Task: estimate the r2SCAN result for an O atom (bonded to 2 In, 1 Ga and 1 Zn at 1.96 to 2.18 Å) in amorphous InGaZnO4 (defect-free, quenched sample 7) (remark: such values missed their lab check; a learned potential made the glass).
Answer: ¹⁷O C_Q -2.30 MHz and asymmetry parameter η of the electric field gradient tensor 0.79